First-principles data

Crystal; Symmetry; Method; Result
AlBO₃; #62; r2SCAN meta-GGA; "hole effective mass along [010] 2.9 m₀; a-axis hole effective mass 10 m₀; effective mass of holes in the c direction 13 m₀"
KPuSiSe₄; #2; r2SCAN+rVV10; "E_above_hull 0.0 meV/atom; cohesive energy per atom 4.21 eV per atom; volumetric mass density 5.32 g/cm^3; formation energy per atom including spin-orbit coupling -1.304 eV per atom"
Sc₃Zn₂In₄; #12; r2SCAN meta-GGA; "interband imaginary permittivity ε″ at 0.5 eV 38; interband imaginary permittivity ε″ at 0.75 eV 30; interband imaginary permittivity ε″ at 1 eV 24; interband imaginary permittivity ε″ at 1.25 eV 21; interband imaginary permittivity ε″ at 1.5 eV 24; interband imaginary permittivity ε″ at 2 eV 20"
Y₂RhB₆; #55; r2SCAN meta-GGA; atomic volume 11 Å3/atom
MgPt₈In₂; #71; r2SCAN meta-GGA; "Pt 5d orbital occupancy per atom 9.0; Pt 5d-band center vs. EF (occupied states) -3.13 eV; In 5s orbital occupancy per atom 1.2; In 5s-band center vs. EF (occupied states) -6.27 eV; In 5p orbital occupancy per atom 2.1; In 5p-band center vs. EF (occupied states) -4.03 eV"
ZrCuGeP; P4/nmm; r2SCAN meta-GGA; "interband imaginary permittivity ε″ at 0.5 eV 49; interband imaginary permittivity ε″ at 0.75 eV 38; interband imaginary permittivity ε″ at 1 eV 30; interband imaginary permittivity ε″ at 1.25 eV 21; interband imaginary permittivity ε″ at 1.5 eV 21; interband imaginary permittivity ε″ at 2 eV 20"
Ca₂HgSn; #225; HSE06 hybrid DFT; theoretical Eg 0.2 eV
Ni₄IrCu₃; #13; r2SCAN meta-GGA; "volume magnetization μ0M 0.39 T; P(EF) -55 %"